{"compound": "octamethylcyclotetrasiloxane adsorbed on hydroxylated α-Al2O3(0001), with 15.3 bridging OH per nm²", "system": "coverage 0.73 per nm², intact", "method": "HSE06-D3//r2SCAN+rVV10", "remark": "not checked against measurements", "adsorption energy (negative if bound) [eV]": -1.27}
{"compound": "AlCl3 on a Si(100)-(2×1) slab whose dimer atoms each carry one H", "system": "coverage 0.85 per nm², intact", "method": "RPA+rSE@PBEsol//r2SCAN+rVV10", "remark": "not checked against measurements; counts from the monomer, though the vapour can be largely dimers", "adsorption energy (negative if bound) [eV]": -0.77}
{"compound": "H2O on an a-HfO2 slab with a surface density of 6.7 F per nm²", "system": "coverage 0.84 per nm², intact", "method": "RPA@PBEsol//r2SCAN+rVV10", "remark": "not checked against measurements; one small patch, and a learned potential made the glass; the surface is metastable, as it has a lower form; a bond of the surface opens", "adsorption energy (negative if bound) [eV]": -1.23}
{"compound": "SiCl4 on α-cristobalite SiO2(101) with 4.9 single silanols per nm²", "system": "coverage 0.61 per nm², intact", "method": "RPBE-D3//r2SCAN+rVV10", "remark": "the same calculation in r2SCAN+rVV10 missed its lab check", "adsorption energy (negative if bound) [eV]": -0.36}
{"compound": "CF3 on bare C54-phase TiSi2(001)", "system": "coverage 0.64 per nm², intact", "method": "r2SCAN+rVV10", "remark": "not checked against measurements; the thin slab distorts; the surface is metastable, as it has a lower form", "adsorption energy (negative if bound) [eV]": -2.72}
{"compound": "AlH2F adsorbed on the Al/Rh termination of RhAl(110)", "method": "optB88-vdW//rev-vdW-DF2", "remark": "the same calculation in rev-vdW-DF2 missed its lab check", "adsorption energy E_ads (negative = bound) [eV]": -2.87, "reaction energy of formation from solid aluminum, gaseous HF and gaseous H2 [eV]": -3.54}
{"compound": "N2O adsorbate on NH2/NH-terminated β-Si3N4(0001) (6.0 NH2 nm⁻², 6.0 NH nm⁻²)", "system": "coverage 0.67 per nm², intact", "method": "r2SCAN+rVV10", "remark": "not checked against measurements", "adsorption energy (negative if bound) [eV]": -0.26}
{"compound": "PH3/H(1 ML, fcc)/Ru(0001)", "system": "coverage 0.99 per nm², intact", "method": "RPBE", "remark": "not checked against measurements", "adsorption energy (negative if bound) [eV]": -0.02}
{"compound": "O2 adsorbed on bare hexagonal La2O3(0001)", "system": "coverage 0.83 per nm², intact", "method": "rev-vdW-DF2//r2SCAN+rVV10", "remark": "not checked against measurements", "adsorption energy (negative if bound) [eV]": -0.12}
{"compound": "AlCl3/In0.5Ga0.5As(110), clean surface", "system": "coverage 0.69 per nm², intact", "method": "RPA+rSE@PBEsol//r2SCAN+rVV10", "remark": "not checked against measurements; the alloy is an ordered stand-in; counts from the monomer, though the vapour can be largely dimers", "adsorption energy (negative if bound) [eV]": -2.12}
{"compound": "CH3CHCH2 adsorbed on the Al/Co termination of CoAl(110)", "method": "r2SCAN+rVV10//rev-vdW-DF2", "remark": "the same calculation in rev-vdW-DF2 missed its lab check; the slab's lower magnetic state isn't used", "adsorption energy E_ads (negative = bound) [eV]": -1.67, "formation energy relative to CH4(g) and H2(g) [eV]": 1.50}
{"compound": "HF adsorbed on 4H-SiC(000-1), with one H on each top C atom", "system": "coverage 1.02 per nm², intact", "method": "CCSD(T)-corrected RPA+rSE//r2SCAN+rVV10", "remark": "not checked against measurements", "adsorption energy (negative if bound) [eV]": -0.13}